Calculated properties

HSE06 gives a vacancy of Si in 4H-SiC (P63mc) (4H polytype, charge -3, spin 1/2, on the quasi-cubic site of Si, about Cs symmetry) a net spin on all the C atoms of 0.96 electrons and a net spin on all the Si atoms of 0.04 electrons.